Calculated properties

crystal; case; method; remark; result
hydroxylated α-cristobalite SiO2(101) (single silanols, 4.9 OH/nm²); "N atom (in C7H14HfN3; bonded to 2 C and Hf; accepting an H bond from O) of the adsorbed product of the step O-Hf(C5H5)(NMe2)2* + N2H4 → O-Hf(C5H5)(NMe2)(NHNH2)* + HNMe2 (earlier: HfCp(NMe2)3 binds at O-H and loses NMe2 as HNMe2), adsorbate coverage of 0.61 per nm²"; PBEsol ΔSCF on r2SCAN+rVV10 geometries; "its lab check passed, but had no case like this; the product may have lower forms"; N 1s BE (vs. E_vac of the adsorbate-free surface, one-point calibration to experiment) 403.74 eV
pristine Si0.5Ge0.5(100) with buckled dimers in a p(2×2) arrangement; N atom (bonded to 3 Si, and to Si of the surface) of intact adsorbed trisilylamine, adsorbate coverage of 0.82 per nm²; HSE06 ΔSCF on r2SCAN+rVV10 geometries; "its lab check passed, but had no case like this; one random arrangement of the alloy; at best metastable, as a reacted form is lower"; N 1s BE (vs. E_vac of the adsorbate-free surface, one-point calibration to experiment) 404.14 eV
hydroxylated monoclinic ZrO2(-111) surface (4.5 bridging OH/nm²); "N atom (bonded to 2 C and Hf; one of 2 alike) of intact adsorbed Hf(NEtMe)4, adsorbate coverage of 0.75 per nm²"; PBEsol ΔSCF on r2SCAN+rVV10 geometries; "its lab check passed, but had no case like this; at best metastable, as a reacted form is lower; a bond of the surface opens"; N 1s BE (vs. E_vac of the adsorbate-free surface, one-point calibration to experiment) 402.02 eV
hydroxylated (0001) surface of wurtzite ZnO with 5.6 bridging OH groups per nm²; N atom (bonded to 2 C and Hf, and to Zn of the surface) of intact adsorbed HfCp(NMe2)3, adsorbate coverage of 0.92 per nm²; r2SCAN ΔSCF on r2SCAN+rVV10 geometries; "its lab check passed, but had no case like this; the slab has an unscreened polarization field; partly dissociated, with a bond stretched by over 18%; the slab's own field lowers the top's lines by roughly 0.2 eV against the substrate's; a bond of the surface opens"; N 1s BE (vs. E_vac of the adsorbate-free surface, one-point calibration to experiment) 400.96 eV
OH-terminated amorphous InGaZnO4 (6.9 OH nm⁻²); "N atom (in C4H13HfN2O; bonded to 2 C and Hf) of the adsorbed product of the step O-Hf(NMe2)3* + H2O → O-Hf(NMe2)2(OH)* + HNMe2 (earlier: Hf(NMe2)4 binds at O-H and loses NMe2 as HNMe2), adsorbate coverage of 0.86 per nm²"; r2SCAN ΔSCF on r2SCAN+rVV10 geometries; "its lab check passed, but had no case like this; one small patch, and a learned potential made the glass; the surface is metastable, as it has a lower form; the product may have lower forms"; N 1s BE (vs. E_vac of the adsorbate-free surface, one-point calibration to experiment) 402.54 eV
α-Al2O3 with a hydroxylated (0001) facet carrying terminal OH at 5.1 nm⁻² and bridged OH at 5.1 nm⁻²; "N atom (in C9H24HfN3; bonded to 2 C and Hf; one of 3 alike) of the adsorbed product of the step O-H* + Hf(NEtMe)4 → O-Hf(NEtMe)3* + HNEtMe, adsorbate coverage of 0.73 per nm²"; HSE06 ΔSCF on r2SCAN+rVV10 geometries; "its lab check passed, but had no case like this; the product may have lower forms"; N 1s BE (vs. E_vac of the adsorbate-free surface, one-point calibration to experiment) 402.49 eV
AlN(10-10) with one NH2 on each surface Al atom and one H on each surface N atom; "surface N atom (bonded to 2 H and Al, and to Al of the adsorbate; donating 2 H bonds to N; 0.2 Å above the adsorbate-free surface's top heavy atom) beside intact adsorbed AlMe2Cl, adsorbate coverage of 1.08 per nm²"; PBEsol ΔSCF on r2SCAN+rVV10 geometries; its lab check passed, but had no case like this; "N 1s BE (vs. E_vac of the adsorbate-free surface, one-point calibration to experiment) 402.59 eV; EB(N 1s) − EB(substrate N 1s) 1.65 eV"
SiO2 on Si0.75Ge0.25(110) strained to Si; "added N atom (bonded to 3 Si at 1.81 to 1.82 Å; 1.2 Å into the Si0.75Ge0.25 from the interface) at a Si dangling bond (backed by three Si, a centre of the Pb family) with N in place of the Si (charge 0; 1.2 Å into the Si0.75Ge0.25 from the interface) in a stack"; r2SCAN ΔSCF on HSE06 geometries; "atoms' shifts narrowly missed their lab check; one small model of the interface"; N 1s core-level energy below the Si0.75Ge0.25 valence band maximum, with one-point calibration to experiment 397.61 eV
bare Al(111); "N atom (bonded to 2 C and Zr; one of 2 alike) of intact adsorbed Zr(NMe2)4, coverage 0.91 per nm²"; PBEsol ΔSCF on r2SCAN+rVV10 geometries; "its lab check passed, but had no case like this; the hole is probably overscreened in this small cell; a charge-transfer final state, so the main line may lie higher"; N 1s core-level binding energy (CLBE, Fermi-level reference, aligned to one measured peak) 398.61 eV
clean (010) face of orthorhombic NiSi (Pnma, shortest axis b); N atom (bonded to 2 C and Ta) of intact adsorbed Ta(NtBu)(NEt2)3, adsorbate coverage of 0.44 per nm²; PBEsol ΔSCF on r2SCAN+rVV10 geometries; "its lab check passed, but had no case like this; the thin slab distorts; the surface is metastable, as it has a lower form"; N 1s core-level binding energy (CLBE, Fermi-level reference, aligned to one measured peak) 398.74 eV
clean c-TaN(100) with a distorted structure; N atom (bonded to O, and to Ta of the surface) of intact adsorbed NO, adsorbate coverage of 0.65 per nm²; PBEsol ΔSCF on r2SCAN+rVV10 geometries; "its lab check passed, but had no case like this; the thin slab distorts; the surface is metastable, as it has a lower form; the slab is probably too thin, so it may be 0.4 eV off; a bond of the surface opens"; "N 1s core-level binding energy (CLBE, Fermi-level reference, aligned to one measured peak) 397.78 eV; EB(N 1s) − EB(substrate N 1s) -0.86 eV"
HfO2(-111) (monoclinic, fluorinated, F coverage 18.3 nm⁻²); "N atom (bonded to 2 C and Sn; one of 2 alike) of intact adsorbed Sn(NMe2)4, adsorbate coverage of 0.76 per nm²"; PBEsol ΔSCF on r2SCAN+rVV10 geometries; "its lab check passed, but had no case like this; the surface is metastable, as it has a lower form; a bond of the surface opens"; N 1s BE (vs. E_vac of the adsorbate-free surface, one-point calibration to experiment) 405.71 eV
bare TiN(100); "surface N atom (bonded to 5 Ti, and to Si of the adsorbate; level with the adsorbate-free surface's top heavy atom) beside intact adsorbed SiH2, coverage 0.86 per nm²"; PBEsol ΔSCF on r2SCAN+rVV10 geometries; its lab check passed, but had no case like this; "N 1s core-level binding energy (CLBE, Fermi-level reference, aligned to one measured peak) 397.70 eV; EB(N 1s) − EB(substrate N 1s) 0.26 eV"
OH-terminated amorphous Ta2O5 (4.7 OH nm⁻²); "N atom (in C7H12NOZr; bonded to 2 C and Zr) of the adsorbed product of the step O-Zr(C5H5)(NMe2)2* + H2O → O-Zr(C5H5)(NMe2)(OH)* + HNMe2 (earlier: ZrCp(NMe2)3 binds at O-H and loses NMe2 as HNMe2), adsorbate coverage of 0.79 per nm²"; PBEsol ΔSCF on r2SCAN+rVV10 geometries; "its lab check passed, but had no case like this; one small patch, and a learned potential made the glass; the surface is metastable, as it has a lower form; the product may have lower forms"; N 1s BE (vs. E_vac of the adsorbate-free surface, one-point calibration to experiment) 402.78 eV
metal-insulator-metal stack (monoclinic HfO2(001), TaN(001) electrodes); "N atom (bonded to 5 Ta at 2.02 to 2.46 Å; 3.5 Å from the defect's centre; in the electrode's outer plane) at Al on Hf's site (3.2 Å into the monoclinic HfO2(001) from the electrode's outer plane) in a stack"; r2SCAN ΔSCF; "atoms' shifts narrowly missed their lab check; one small model of the interface; the stack has a lower, rebuilt form; includes a wider rearrangement of the stack; atoms move off their sites"; "N 1s XPS peak position in binding energy (EF = 0, calibrated to one measured peak) 397.69 eV; N 1s XPS peak shift on the binding-energy scale, measured from the mean position inside the defect-free electrode -0.02 eV"
pristine tantalum (110) substrate; "N atom (in C2H6N; bonded to 2 C, and to 2 Ta of the surface) of the adsorbed product of the step Ti(NMe2)4 → Ti(NMe2)3* + NMe2*, adsorbate coverage of 0.81 per nm²"; PBEsol ΔSCF on r2SCAN+rVV10 geometries; "its lab check passed, but had no case like this; the product may have lower forms"; N 1s core-level binding energy (CLBE, Fermi-level reference, aligned to one measured peak) 398.74 eV
nitrided Ge(001)/GeO2 stack; "N atom (bonded to 3 Ge at 1.82 to 1.88 Å; 3.7 Å from the defect's centre; 0.9 Å into the amorphous GeO2 from the interface) at a Ge dangling bond (backed by three Ge) (charge 0; spin moment 1 μB; 0.9 Å into the Ge from the interface) in a stack"; HSE06 ΔSCF; "atoms' shifts narrowly missed their lab check; one small model of the interface; the mean of any spin-split line"; Ge-VBM-referenced N 1s binding energy Eb with single-line calibration to experiment 397.55 eV
pristine cobalt (0001) substrate; N atom (bonded to C and N, and to Co of the surface) of intact adsorbed 1,2,4-triazole, adsorbate coverage of 1.19 per nm²; PBEsol ΔSCF on r2SCAN+rVV10 geometries; its lab check passed, but had no case like this; N 1s core-level binding energy (CLBE, Fermi-level reference, aligned to one measured peak) 400.28 eV